Simulation summary

- tetragonal RuIr4 (I4/m), (100)-oriented surface, film 15.1 angstroms in thickness: r2SCAN mean distance to the nearest neighbour 2.648 Å, distance between the film's outermost nuclei 14.21 Å, shortest distance between two atoms 2.593 Å
- Zr3RhPd2Al3 (P-62m), (10-10) surface, 6.2 Å film: r2SCAN mean distance to the nearest neighbour 2.594 Å, distance between the film's outermost nuclei 4.594 Å, shortest distance between two atoms 2.490 Å
- L12 YTl3, (111)-oriented surface, film 8.1 angstroms in thickness: r2SCAN mean distance to the nearest neighbour 3.262 Å, distance between the film's outermost nuclei 5.820 Å, shortest distance between two atoms 3.205 Å
- tetragonal HfMn2P2 (I4/mmm), (100)-oriented surface, film 7.6 angstroms in thickness: r2SCAN (remark: doubtful) mean distance to the nearest neighbour 2.327 Å, distance between the film's outermost nuclei 6.162 Å, shortest distance between two atoms 2.173 Å
- tetragonal MgSc2Co (P4/mmm), (110)-oriented surface, film 8.8 angstroms in thickness: PBEsol mean distance to the nearest neighbour 2.661 Å, distance between the film's outermost nuclei 6.674 Å, shortest distance between two atoms 2.430 Å
- trigonal SrAu2AgZn2 (P-3m1), (11-20)-oriented surface, film 8.9 angstroms in thickness: r2SCAN mean distance to the nearest neighbour 2.722 Å, distance between the film's outermost nuclei 6.644 Å, shortest distance between two atoms 2.563 Å
- tetragonal MgSc4Ag (P4/mmm), (110)-oriented surface, film 9.2 angstroms in thickness: r2SCAN mean distance to the nearest neighbour 2.995 Å, distance between the film's outermost nuclei 6.752 Å, shortest distance between two atoms 2.856 Å
- hexagonal lead sulfide (P63/mmc), (11-20)-oriented surface, film 6.1 angstroms in thickness: PBEsol mean distance to the nearest neighbour 2.853 Å, distance between the film's outermost nuclei 3.775 Å, shortest distance between two atoms 2.836 Å
- Ge4C (R-3m), (11-20) surface, 3.7 Å film: r2SCAN mean distance to the nearest neighbour 2.143 Å, distance between the film's outermost nuclei 2.924 Å, shortest distance between two atoms 1.894 Å
- tetragonal TaAl (I41/amd), (001)-oriented surface, film 10.7 angstroms in thickness: r2SCAN mean distance to the nearest neighbour 2.780 Å, distance between the film's outermost nuclei 8.614 Å, shortest distance between two atoms 2.779 Å
- tetragonal NdTiGe (P4/nmm), (001)-oriented surface, film 7.8 angstroms in thickness: PBEsol mean distance to the nearest neighbour 2.802 Å, distance between the film's outermost nuclei 5.369 Å, shortest distance between two atoms 2.698 Å
- monoclinic silver sulfite (P21/c), (001)-oriented surface, film 9.4 angstroms in thickness: HSE06 mean distance to the nearest neighbour 1.763 Å, distance between the film's outermost nuclei 9.233 Å, shortest distance between two atoms 1.472 Å
- orthorhombic Nb2WTiO8 (Cmmm), (010)-oriented surface, film 6.9 angstroms in thickness: r2SCAN mean distance to the nearest neighbour 1.914 Å, distance between the film's outermost nuclei 6.559 Å, shortest distance between two atoms 1.835 Å
- Ga2TeSe (P3m1), sheet, 2 layers: r2SCAN+D3(BJ) mean distance to the nearest neighbour 2.497 Å, height between the outermost atoms 13.11 Å, mean spacing of the layers 8.272 Å
- VMo, film with its surfaces parallel to the (001) planes, ~12 Å thick ({100} of the parent cubic lattice), outermost Mo replaced by Re: PBEsol mean distance to the nearest neighbour 2.556 Å, height between the outermost atoms 10.13 Å, distance from a replaced site to the nearest atom of the rest of the film 2.493 Å
- tetragonal BaNbRhAs2 (I-4m2), (100)-oriented surface, film 6.1 angstroms in thickness: r2SCAN mean distance to the nearest neighbour 2.659 Å, distance between the film's outermost nuclei 4.349 Å, shortest distance between two atoms 2.433 Å